We ran rev-vdW-DF2 on the (10-11) surface of SrBi2O6 in P63/mcm (6.6 Å film) and found that its electron affinity is 6.08 eV.
We ran PET-OMat-S (machine-learned potential) on Hf2Ti4PdSb in Pm and found that its Hill-averaged shear modulus G$_{H}$ is 48.79 GPa, its VRH Young's modulus is 128.7 GPa, its maximum zone-centre vibrational frequency of the computational cell is 289.3 cm⁻¹, its Ti$_{6}$PdSb–Hf$_{6}$PdSb mixing energy (Pm-3 endmembers as reference) is 20.62 meV/atom, its Poisson's ratio ν$_{H}$ in the Hill approximation is 0.319 and its polycrystalline P-wave velocity is 4.566 km/s.
We ran PBEsol on a (110) thin film of PdCd intermetallic (~11 Å thick, outermost Cd replaced by Hg) (remark: doubtful) and found that its electronic density of states near the Fermi level (within about 0.2 eV) is 0.452 states/eV per atom.
When orthorhombic Fe$_{5}$Ir intermetallic in Cmmm is calculated with LDA, the electronic density of states near the Fermi level (within about 0.2 eV) is 1.088 states/eV per atom, the spin polarization near the Fermi level is 16.37 % and the largest single-site spin moment (m$_{max}$) is 2.360 μB.
When a (100) film of YMnSiN (about 7 Å thick (on the ordered crystal's own axes), with Ni for the outermost Mn) is calculated with LDA, the electronic density of states near the Fermi level (within about 0.2 eV) is 0.377 states/eV per atom, the spin polarization near the Fermi level is 13.38 % and the largest single-site spin moment (m$_{max}$) is 1.690 μB.
When monoclinic Ag$_{5}$Al$_{3}$ intermetallic in Cm is calculated with PBEsol, the electronic density of states near the Fermi level (within about 0.4 eV) is 0.247 states/eV per atom.
When tetragonal Ti$_{6}$RhCu intermetallic in I4/mmm is calculated with r²SCAN+SOC, the electronic density of states near the Fermi level (within about 0.2 eV) is 0.918 states/eV per atom.
When S substituting for Br in a sheet of LaBr2 (1 in 24) is calculated with r²SCAN (remark: doubtful: the cells may differ in a second way, such as a distortion that only some of them made, so their differences needn't come from the stated change), the work function φ is 4.01 eV.
When the (100) tetragonal CsAuBr3 perovskite surface (11.5 Å thick) is calculated with WC, the VBM depth below vacuum is 6.19 eV.
When the (010) surface of LiMgInO3 in Imm2 (8.6 Å film) is calculated with HSE06, the surface energy is 0.91 J m-2.
We ran r²SCAN on monoclinic nickel palladium boride (Ni$_{5}$Pd$_{3}$B$_{4}$) in Cm (remark: doubtful: the cell and its end members may not have kept one structure) and found that its Pd$_{2}$B–Ni$_{2}$B mixing energy (Pnnm endmembers as reference) is 90.92 meV/atom.
When the point defect $\mathrm{Sb_{W}}$ in wolframite-type magnesium wolframate (1 out of 4) is calculated with PBEsol, the substitutional energy is 5.15 eV.